We ran rev-vdW-DF2 on an ordered monolayer of the carboxylic acid C13H23F3O2 (R-COOH → RCOO* + ½ H2, R = 12,12,12-trifluorododecyl) on bare Ni(111) (4.81 molecules per nm², 1 per cell) (remark: this kind of calculation missed its lab check; such changes were mostly too negative) and found that its WF shift vs. uncoated substrate is 0.01 eV.
We ran r2SCAN + one-dimensional multiphonon theory with HSE06 coupling on interstitial Al in wurtzite AlN [P63mc] (net spin 1 μB at charge +2 and 0 μB at charge +1) (remark: one charge is never the lowest (negative U); other routes probably dominate; such values missed their lab check badly, and real capture can be far faster) and found that its direct nonradiative multiphonon electron capture cross section at room temperature, initial charge state +2 is 1.6e-14 cm².
When the elementary step Al(CH₃CH(CH₂)CH₃)Cl₂* → CH₃CH(CH₂)CH₃* + AlCl₂* on NiAl(100) with Al termination is calculated with harmonic transition-state theory on RPBE//rev-vdW-DF2 (remark: the barrier may be far too high, as the top wasn't joined to the reactant; no saddle, as the path falls straight to the products), the log10 kf(200 °C) in s⁻¹ is 6.3, the log10 kf(300 °C) in s⁻¹ is 7.4, the log10 kf(400 °C) in s⁻¹ is 8.2, the base-10 logarithm of the per-site reverse rate constant in s⁻¹ at 300 °C and unit coverages is 6.9 and the log10 of the probability of reaction per surface impingement from the gas at 300 °C is 0.0.
When the third transition state in the aqueous cleavage of the Si-Sb bond of SiF3-SbH2 (a cluster model of antimony-doped silicon) by OH⁻ (3 further explicit waters, etchant at 1 mol/L, associative path; at this point: H transfer) is calculated with ωB97M-V/SMD//B3LYP-D4, the IAO atomic charge at the Si centre is 2.09 e and the IAO charge on the leaving Sb is -0.59 e.
When a complex of a Sc atom occupying a Hf lattice site and a F atom occupying an O lattice site (Sc_Hf–F_O) in m-HfO₂ (charge -1, spin 1/2, on the O site with 3 Hf at a mean 2.08 Å, about C1 symmetry, nucleus: Sc with 6 O at 2.05 to 2.31 Å and 1 F at 2.19 Å, part of the defect, 4.21 Å from the atom with the most spin) is calculated with HSE06 (remark: transition-metal guests' couplings missed their lab check), the ⁴⁵Sc principal hyperfine coupling constant (smallest in magnitude) is -0.03 MHz, the intermediate-magnitude principal value of the ⁴⁵Sc hyperfine tensor is -0.13 MHz, the largest-magnitude principal ⁴⁵Sc HFCC is -0.33 MHz and the core contribution to the ⁴⁵Sc Fermi contact term is -0.12 MHz.
When a complex of a P atom occupying a Si lattice site and a Mg atom occupying a Si lattice site (P_Si–Mg_Si) in low quartz (SiO₂) (total magnetization (μB): 1 for q = +2, 0 for q = +1) is calculated with r2SCAN (remark: it has rearranged away from the named sites; the spin is unsure; one charge would lose its carrier to a band; such values missed their lab check), the ħω_eff, charge state q = +2, along the +2/+1 configuration coordinate is 27 meV, the E(q = +1, Req of q = +2) − E(q = +1, Req of q = +1) is 1.48 eV, the SHR in charge state +1, from the geometry of charge state +2 is 38, the ħω_eff, charge state q = +1, along the +2/+1 configuration coordinate is 33 meV and the emission linewidth at 0 K for electron capture by the +2 charge state is 0.66 eV.
When a Zn atom occupying an Y lattice site (Zn_Y) in C-type Y₂O₃ (Y site surrounded by 6 O atoms averaging 2.28 Å away, m_tot(q = -2) = 1 μB, m_tot(q = -3) = 0 μB) is calculated with DD-r2SCAN (remark: it has rearranged away from the named sites; one charge is never the lowest (negative U)), the configuration-coordinate difference ΔQ between the q = -2 and q = -3 equilibrium geometries is 3.70 amu^½ Å and the largest atomic displacement between the -2 and -3 charge states is 0.57 angstrom.
When a complex of H at an interstitial site and a P atom occupying a Si lattice site (Hᵢ–P_Si) in 3C-SiC [F4̄3m, #216] (3C polytype, charge 0, C3v symmetry, local vibrational mode: the highest of 4 found about its light atoms, 2-fold degenerate) is calculated with r2SCAN (remark: the defect has a further local mode, which wasn't calculated), the fractional contribution of the defect's hydrogen atom to the kinetic energy of the mode is 0.94.
When the aqueous reaction of water with the ZrO₂ model cluster Zr(OH)₃-OZr(OH)₃ that breaks the Zr–O bond (hydrolysis pathway, in pure water, 6 extra water molecules treated explicitly) is calculated with ωB97M-V/C-PCM//B3LYP-D4 (remark: this method missed its lab check; the metal has fewer neighbors than in many solids, so may react far more easily than its film; the metal may hold too few waters; ωB97M-V's barriers on metals are below measured ones; forms with a further bridge, which can be much lower, were left out), the free energy of activation ΔG_act (25 °C, max. rise from reactants or any prior minimum) is 59.1 kJ/mol and the base-10 logarithm of the per-bond Eyring rate (s⁻¹) in neat water at 25 °C is 2.4.
We ran ωB97M-V/SMD//B3LYP-D4 on the aqueous cleavage of the Si-N bond of Si(SiH3)2(NH2)-NHSiH3 (a cluster model of silicon-rich nitride) by water (helped by H3PO4) (3 further explicit waters, etchant at 1 mol/L, associative path) (remark: this method missed its lab check) and found that its reactant complex (RC) electronic energy relative to infinitely separated reactants is -67.0 kJ/mol, its electronic energy of formation of the first intermediate (adduct) from the isolated reactants is -82.5 kJ/mol, its second-step (H transfer) transition-state electronic energy relative to the reactants at infinite separation is -66.1 kJ/mol, its relative electronic energy of the second intermediate (adduct, separated reactants set to zero) is -107.4 kJ/mol, its electronic energy change from the separated reactants to the third transition state, in which a new Si–O bond is formed is -73.0 kJ/mol and its electronic energy of INT3 (adduct) relative to the separated reactants is -85.5 kJ/mol.
When a neutral Ta atom interacting with a neutral Pb atom in vacuum (energy: CM frame, scattering: classical, potential: repulsive part, state: lowest found) is calculated with scalar-relativistic ωB97M-V (remark: not checked against measurements), the momentum-transfer cross section at 100 eV is 5.97 Å², the momentum-transfer cross section at 300 eV is 3.89 Å², the momentum-transfer cross section at 1000 eV is 2.28 Å² and the momentum-transfer cross section at 3000 eV is 1.33 Å².
We ran r2SCAN on a Hf atom occupying a Ga lattice site (Hf_Ga) in cubic GaP (total magnetization (μB): 0 for q = +1, 1 for q = 0) (remark: such values missed their lab check) and found that its emission linewidth at 0 K for electron capture by the +1 charge state is 0.11 eV and its emission FWHM at 0 K for hole capture in charge state 0 is 0.11 eV.
When interstitial I diffusion in hexagonal TaN [P6̄m2, #187] (host N pushed off its site and replaced by I in the relaxed initial state) is calculated with r2SCAN+rVV10 on rescaled r2SCAN geometries (remark: not checked against measurements; the small cell strains the interstitial, raising its energy; the small cell strains the saddle, raising its energy; a lower path may have been missed), the 3D migration energy barrier Em without zero-point correction is 7.25 eV and the energy barrier to diffusion in 3D with zero-point vibrational energy from r2SCAN is 7.24 eV.
When heavily doped GaP (F-43m) with 3.12% substitution of Ga by Sc ([Sc] = 7.7×10²⁰ cm⁻³) (periodically repeated neutral dopants, lattice constants fixed at the undoped r2SCAN values, no SOC) is calculated with TASK on r2SCAN geometries (remark: not checked against measurements), the L-valley energy relative to the conduction band minimum in the undoped host is 0.232 eV, the L-valley energy shift with respect to the CB edge due to doping is 0.160 eV, the energy of the Γ valley above the CBM (undoped) is 0.797 eV and the change from undoped to doped in the band-edge-referenced energy of the conduction valley at k = 0 is 0.084 eV.
We ran r2SCAN on an O atom (bonded to 4 In; 3.44 Å from the defect) at interstitial H (charge +1; as a hydroxyl; nearest metals In at 2.3 Å, In at 2.6 Å, In at 2.7 Å, In at 2.9 Å and In at 3.3 Å) in a-InGaZnO (In:Ga:Zn = 3:1:1) (remark: such values missed their lab check; a learned potential made the glass; includes a lasting rearrangement of the glass) and found that its electric quadrupole coupling constant C_Q of the O-17 nucleus is 2.03 MHz and its electric-field-gradient (EFG) asymmetry η is 0.29.
When an O atom (bonded to 3 In and 1 Ga; 3.93 Å from the defect) at an O vacancy (charge 0; the missing O was bonded to 2 In and 1 Ga; nearest metals In at 1.7 Å, In at 1.9 Å, Ga at 2.0 Å, In at 3.6 Å and In at 3.8 Å) in amorphous indium-gallium oxide (2:1 In:Ga) is calculated with LAK on r2SCAN geometries (remark: such values missed their lab check; a learned potential made the glass), the electric quadrupole coupling constant C_Q of the O-17 nucleus is 1.99 MHz.
When In interstitial in a-La₂O₃ (charge state +1, averaged over cells) is calculated with DD-PBE0 on r2SCAN geometries (remark: not checked against measurements; a learned potential made the glass; a lower path may be missing; the glass settles at the lowest site, which raises the barrier), the barrier to diffuse 10 Å from its lowest-energy site is 3.30 eV.
When the aqueous oxidation of the Si-Si bond of SiH-Si at a corner of a ten-atom cage cut from silicon and capped with H, as on a (111) face (a cluster model of silicon) by H2SO5 (3 further explicit waters, etchant at 1 mol/L, its parts already together, one-step oxidation) is calculated with r2SCAN-D4/SMD//B3LYP-D4 (remark: this method missed its lab check; the change with temperature is unreliable), the log10 of the pseudo-first-order Eyring rate constant per bond in s⁻¹ at 80 °C and 1 mol/L preassociated etchant is -2.9 and the log10 of the pseudo-first-order Eyring rate constant per bond in s⁻¹ at 130 °C and 1 mol/L preassociated etchant is -2.1.
When a Ga atom (bonded to 5 O and 1 H; to 5 O without the defect; 1.90 Å from the defect) at an O vacancy with one H 2.2 Å away (charge -1; as H on metal; the missing O was bonded to 1 In, 1 Ga and 1 Zn; the metals nearest to the vacant site are In at 1.6 Å, Ga at 1.7 Å, Zn at 2.5 Å, Zn at 2.7 Å and Ga at 3.7 Å) in InGaZnO₄ in the amorphous phase is calculated with r2SCAN (remark: such values missed their lab check; a learned potential made the glass; metals trap two of the electrons, and in HSE06 such forms are almost never as stable as charge +1), the ⁷¹Ga quadrupole coupling constant (C_Q) is -11.9 MHz and the electric-field-gradient (EFG) asymmetry η is 0.25.
We ran DD-PBE0 on HSE06 geometries on a complex of a Fe atom occupying a Ga lattice site and a Ca atom occupying a Ga lattice site (Fe_Ga–Ca_Ga) in wurtzite GaN [P6₃mc, #186] (charge -1, spin 5/2, about Cs symmetry, nucleus: N with 1 Fe at 1.89 Å, 2 Ga at 1.89 to 1.90 Å and 1 Ca at 2.23 Å, 1.89 Å from the atom with the most spin) and found that its ¹⁴N isotropic hyperfine coupling constant is 6.06 MHz, its ¹⁴N anisotropic hyperfine constant b (A∥ = a + 2b) is -0.93 MHz, its ¹⁴N nuclear quadrupole coupling constant is -1.86 MHz and its Voronoi spin population of the atom is 0.258 electrons.
We ran r2SCAN on H at an interstitial site in amorphous In-Mg oxide (In:Mg = 5:1 at. ratio) (charge +1, hydroxyl O bonded to Mg at 2.06 Å and In at 2.26 and 2.34 Å, next O at 1.87 Å from H) (remark: a learned potential made the glass; this method's wavenumbers just missed their lab check) and found that its O-H stretching mode frequency (harmonic) is 3548 cm^-1, its d_O-H is 0.975 angstrom and its H Bader charge is 0.58 e.
We ran r2SCAN on Y diffusion by exchange with a vacancy in cubic PtAl₂ [Fm3̄m, #225] (occupying the Al lattice site, associated with a missing Al atom) and found that its Bader charge on Y at the saddle point is 1.73 e, its Y magnetic moment at the saddle point is 0 μ_B, its transition-state relaxation volume is 9.4 Å^3, its minimum Y-Pt distance at the transition state is 2.67 angstrom and its minimum Y-Al distance at the transition state is 3.09 angstrom.
We ran ωB97M-V/SMD//B3LYP-D4 with 12 explicit outer waters on [WO(C₂O₄)₃]²⁻ in aqueous solution (pentagonal bipyramidal, singlet, ligand bound by 6 carboxyl O; ligand, in any protonation state: oxalate) and found that its net intrinsic atomic orbital charge of the outer-sphere water molecules is -0.27 e.
We ran transition-state theory with Eckart tunneling on PW6B95-D3(BJ)//ωB97X-D3(BJ) on the gas-phase reaction of Sn(CH₃)₄ with CH₃C(O)OH to form Sn(CH₃C(O)O)(CH₃)₃ by proton transfer and CH₄ elimination (remark: the same calculation in ωB97M-V missed its lab check on rates) and found that its log10 k at 100 °C (high-pressure limit, k in cm³ molecule⁻¹ s⁻¹) is -28.7, its log10 k at 200 °C (high-pressure limit, k in cm³ molecule⁻¹ s⁻¹) is -25.7, its log10 k at 300 °C (high-pressure limit, k in cm³ molecule⁻¹ s⁻¹) is -23.7 and its log10 k at 400 °C (high-pressure limit, k in cm³ molecule⁻¹ s⁻¹) is -22.3.